Simulation summary

ordered In₀.₁₂₅Ga₀.₈₇₅P (R3m), tellurium-for-phosphorus substitution (site 3 of 8), 1 in every 24 substituted by optB88-vdW (remark: doubtful: it includes the strain energy of another functional's geometry) => substitution energy 1.46 eV
D019 GaFe₃, palladium-for-iron substitution, 1 in every 18 substituted by HSE06 hybrid DFT (remark: doubtful: it includes the strain energy of another functional's geometry) => substitution energy -1.09 eV
Ga₇As₂Sb₅ (I-4m2), tin-for-antimony substitution (site 3 of 3), 1 in every 10 substituted by DFT (PBEsol) => substitution energy 0.60 eV
TiMo2Al (F-43m), Ni substituting for Al, 1 in 16 by r2SCAN meta-GGA (remark: doubtful) => substitution energy -0.03 eV
ZnAs2 (P43212), Al substituting for Zn, 1 in 16 by r2SCAN meta-GGA => substitution energy 0.44 eV
Y3Ag4InS8 (C2/m), Hg substituting for Ag (site 1 of 3), 1 in 8 by SevenNet-0 (machine-learned potential) => substitution energy 0.10 eV
Ta6AlGe (Pm-3), Sb substituting for Ge, 1 in 4 by r2SCAN+SOC => substitution energy 0.13 eV
intermetallic HfRh₄Zn₂Al (P4/mmm), cadmium-for-aluminum substitution, 1 in every 4 substituted by GAM (remark: doubtful: it includes the strain energy of another functional's geometry) => substitution energy 2.15 eV
GeSe₂ (I-42d), zinc-for-germanium substitution, 1 in every 10 substituted by r2SCAN meta-GGA => substitution energy 1.25 eV
chalcopyrite MgSiAs₂, calcium-for-magnesium substitution, 1 in every 16 substituted by r2SCAN meta-GGA => substitution energy -0.38 eV
scheelite-type LaAsO₄, antimony-for-arsenic substitution, 1 in every 10 substituted by PBEsol+D3(BJ) (remark: doubtful: it includes the strain energy of another functional's geometry) => substitution energy 0.37 eV
ordered Sn₀.₂₅Ge₀.₇₅Se₀.₂₅Te₀.₇₅ (Cm), aluminum-for-germanium substitution (site 3 of 3), 1 in every 18 substituted by r2SCAN meta-GGA => substitution energy -0.19 eV
niobium nitride NbN (P-62m), titanium-for-niobium substitution (3-fold site), 1 in every 18 substituted by MACE-MPA-0 (machine-learned potential) => substitution energy -1.06 eV
Ru2RhAl3 (P4/mmm), Au substituting for Rh, 1 in 4 by WC (remark: doubtful: it includes the strain energy of another functional's geometry) => substitution energy 0.98 eV
titanium zinc nitride Ti₂ZnN (P6₃/mmc), tantalum-for-titanium substitution, 1 in every 16 substituted by DFT (PBEsol) => substitution energy 0.89 eV
ordered InAs₀.₅Sb₀.₅ (P1), selenium-for-antimony substitution (site 1 of 2), 1 in every 8 substituted by PET-OMat-S (machine-learned potential) => substitution energy -0.75 eV